We ran r2SCAN+rVV10 on Na3Au3Bi2 in R-3m and found that its average volume per atom is 25.1 A^3/atom. When trigonal sodium silver gallium oxide NaAgGa2O4 in P-3m1, #164 is calculated with DFT (r2SCAN), the average volume per atom is 11.1 A^3/atom. When LiAlSeS in Pmm2 is calculated with r2SCAN+rVV10, the average volume per atom is 20.9 A^3/atom. When orthorhombic titanium molybdenum boride Ti3MoB4 in Amm2, #38 is calculated with DFT (r2SCAN), the average volume per atom is 10.4 A^3/atom.